First-principles data

Compound  Symmetry  Theory  Result
hexagonal lanthanum zirconium antimonide La$_3$ZrSb$_5$  P6$_3$/mcm, no. 193  r2SCAN+rVV10  states at the Fermi level per eV per atom of its element (La 5d) 0.21; states at the Fermi level per eV per atom of its element (La 4f) 0.075; states at the Fermi level per eV per atom of its element (Zr 4d) 0.45; states at the Fermi level per eV per atom of its element (Sb 5s) 0.009; states at the Fermi level per eV per atom of its element (Sb 5p) 0.34
orthorhombic zirconium platinum silicide Zr$_2$Pt$_3$Si$_4$  Cmce, no. 64  r2SCAN  states at the Fermi level per eV per atom of its element (Zr 4d) 0.60; states at the Fermi level per eV per atom of its element (Pt 5d) 0.30; states at the Fermi level per eV per atom of its element (Si 3p) 0.15